DFT results

tetragonal FeCoPdNi(110) in P4mm, #99, thickness t = 7.2 Å by DFT (PBEsol) → magnetic moment 1.45 μB per atom
rhombohedral CrTi2ZrN4(11-20) in R3m, #160, thickness t = 6.1 Å by hybrid DFT (HSE06) → magnetic moment 0.35 μB per atom